Calculated properties

crystal; symmetry; case; theory; remark; result
Li2Ba2SbBi; P-6m2; +4.5% shear strain between [0001] and [11-20]; r2SCAN+D3(BJ); -; computed electronic band gap 0.92 eV
C4Br2F6Te; C2/c; at 4.5 GPa; HSE06+D3; -; atomic volume 14.8 Å^3/atom
CdSc₂SnO₆; R3; same cell size and shape as MgSc₂SnO₆; PBEsol; -; "nearest-neighbor distance averaged over all atoms 2.026 angstrom; mean distance between the cadmium site and the 6 closest atoms 2.289 angstrom"
americium(III) iodide; P6₃/m; -; HSE06; doubtful; computed electronic band gap 0.59 eV
NiZnAs; F-43m; -; PET-OMat-S (machine-learned potential); without LO-TO splitting; top zone-centre optical mode 209 cm^-1
Al4InGaN2; P-6m2; -; r2SCAN+SOC; -; E_form -0.38 eV/atom
C₂N₂Te₄; P2₁/c; -; PET-MAD-S 1.6+D3(BJ) (machine-learned potential); -; "isotropic shear modulus μ (Hill approximation) 4.50 GPa; Young's modulus E in the Hill approximation 11.74 GPa; polycrystalline Poisson's ratio ν (Hill average) 0.304"
BaAgAlF₆; P312; pressurized to 6 GPa; PBEsol; -; computed Eg (direct) 2.965 eV
Mg4Zn2Se5Te; P3m1; -; HSE06; doubtful: it includes the strain energy of another functional's geometry; E_form -1.15 eV/atom
RbKHgSb; P6₃mc; -; PET-OMAD-S (machine-learned potential); -; elastic-constant Debye temperature TD 105.2 K
PtPd₅As; P4/mmm; -; PBEsol; without LO-TO splitting; top zone-centre optical mode 253 cm^-1
Zr2V3Cu; R-3m; -; PET-OMat-S (machine-learned potential); without LO-TO splitting; top zone-centre optical mode 263 cm^-1